First-principles data

tetragonal Ta11V4 (P42/mnm), Ne at an interstitial site / r2SCAN / ΔV_rel(Ne_i) 14.8 Å3 / net cell magnetic moment change ΔM for one added Ne atom 1.44 μB